Simulation summary

Within rVV10, In2ZrF6 [P-3m1] is found to have a frequency of the lowest Γ-point optical mode (negative values denote imaginary frequencies) of 26.45 cm⁻¹.
Within PET-MAD-S 1.6 (machine-learned potential), Ba6S5Te [C2/m] is found to have a frequency of the lowest Γ-point optical mode (negative values denote imaginary frequencies) of 62.53 cm⁻¹.
TaSi2C3 [P3m1] was studied in HSE06, where its frequency of the lowest Γ-point optical mode (negative values denote imaginary frequencies) equals 83.49 cm⁻¹.
Within PBEsol, cadmium mercury zinc selenide (CdHgZn2Se4) [Cm] (-2% uniaxial strain parallel to [100]) is found to have a frequency of the lowest Γ-point optical mode (negative values denote imaginary frequencies) of 23.52 cm⁻¹.
Within HISS, intermetallic Ni3Sn [I4/mmm] (biaxial ε∥ = -3%, (110) plane) is found to have a frequency of the lowest Γ-point optical mode (negative values denote imaginary frequencies) of 176.2 cm⁻¹.
Within PET-MAD-S 1.6 (machine-learned potential), TiSi5C6 [P3m1] is found to have a frequency of the lowest Γ-point optical mode (negative values denote imaginary frequencies) of 106.2 cm⁻¹.
intermetallic HfNi5 [Cmmm] (biaxial ε∥ = -1.5%, (100) plane) was studied in PET-OMAD-S (machine-learned potential), where its frequency of the lowest Γ-point optical mode (negative values denote imaginary frequencies) equals 124.8 cm⁻¹.
Within HSE06, MgTiPtZn [F-43m] is found to have a frequency of the lowest Γ-point optical mode (negative values denote imaginary frequencies) of 99.15 cm⁻¹.
Pb2ZnSSe2 [P-3m1] (lattice fixed to that of Pb2SnSSe2) was studied in PBEsol, where its frequency of the lowest Γ-point optical mode (negative values denote imaginary frequencies) equals -69.81 cm⁻¹.
BaAl2Se4 [Ama2] was studied in MACE-MPA-0 (machine-learned potential), where its frequency of the lowest Γ-point optical mode (negative values denote imaginary frequencies) equals -39.05 cm⁻¹.
Within vdW-DF3-opt2, TeS2 [R-3m] is found to have a frequency of the lowest Γ-point optical mode (negative values denote imaginary frequencies) of 110.4 cm⁻¹.
iridium germanide (IrGe) [Pnma] was studied in PBEsol, where its frequency of the lowest Γ-point optical mode (negative values denote imaginary frequencies) equals 68.66 cm⁻¹.